Simulation summary

Q: What does transition-state theory on r²SCAN+rVV10 with PBEsol's prefactor give for a single Cu adatom at a square-microfacet (A-type) step on the Rh(111) surface (remark: this method missed its lab check on barriers; the slab's magnetism may be an artefact)?
A: The step-edge diffusion hop rate per path along the lower side of the step at 25 °C is 18000 s⁻¹, the step-edge diffusion hop rate per path along the lower side of the step at 100 °C is 890000 s⁻¹, the step-edge diffusion hop rate per path along the lower side of the step at 250 °C is 7.7e+07 s⁻¹ and the step-edge diffusion hop rate per path along the lower side of the step at 400 °C is 9.2e+08 s⁻¹.